Calculated properties

Formula	Space group	Theory	Remark	Result	expt.
YCuAl11	C2/m, #12	r2SCAN	-	width of hyperbolic range 0.00 eV; mean interband ε2 from 800 to 2500 nm 97	-
Rb4Ca3Br10	I4/mmm	r²SCAN+rVV10	-	electron density of states mass 0.38 m_e; effective density of conduction states at 300 K 6e+18 per cm³; distance to the next conduction band 0.27 eV; hole mass 3.5 m_e; hole density of states mass 4.7 m_e; effective density of valence states at 300 K 2.6e+20 per cm³	-
tetragonal Zn3P2	-	HSE06	-	calculated least direct gap 1.20 eV; calculated band gap with spin-orbit coupling 1.19 eV	band gap = 1.5 eV
TcI2F2	Immm, #71	r²SCAN+rVV10	-	hole mass (along b) 0.91 m_e; hole mass (along a) 2.8 m_e; hole mass (along c) 6.7 m_e	-
Y2MgPd9	P4/mmm, #123	r2SCAN	metallic, and in good metals electrons carry most of the heat	bulk over shear modulus 2.93; longitudinal sound speed 4.55 km/s; transverse sound speed 2.20 km/s; mean sound speed 2.48 km/s; Debye temperature 289 K; minimum lattice thermal conductivity 0.77 W/(m K)	-
SrAg2	P6/mmm, #191	r2SCAN	-	bulk modulus 42 GPa	-
TaVSb4	Cm, #8	r2SCAN	-	sizes of spin moments (with spin-orbit coupling, V) 0.51 μB	-
KPb2CrBr8	P2/m, #10	r²SCAN+U+rVV10	-	electron density of states mass 9.7 m_e; effective density of conduction states at 300 K 7.6e+20 per cm³; distance to the next conduction band of its spin 0.00 eV; hole mass 1.4 m_e; hole density of states mass 1.9 m_e; effective density of valence states at 300 K 6.5e+19 per cm³	-
ordered SrIn0.75Al0.25	Pmm2, #25	r2SCAN	-	calculated band gap 0.00 eV	-
Yb2ZnOsO6	C2/m, #12	r2SCAN	-	electrons per atom (filled shells, Yb 5d) 1.0; band centre from the Fermi level (filled shells, Yb 5d) -5.45 eV; electrons per atom (filled shells, Yb 4f) 13.5; band centre from the Fermi level (filled shells, Yb 4f) -1.18 eV; electrons per atom (filled shells, Zn 3d) 9.9; band centre from the Fermi level (filled shells, Zn 3d) -6.47 eV	-
LaCo2Zn5	Immm, #71	r2SCAN	-	states at the Fermi level per eV per atom of its element (La 5d) 0.60; states at the Fermi level per eV per atom of its element (La 4f) 0.10; states at the Fermi level per eV per atom of its element (Co 3d) 0.69; states at the Fermi level per eV per atom of its element (Zn 3d) 0.009	-
CsFe2As2	I4/mmm	r2SCAN	-	electrons per atom (filled shells, As 4p) 4.2; band centre from the valence band top (filled shells, As 4p) -2.74 eV	-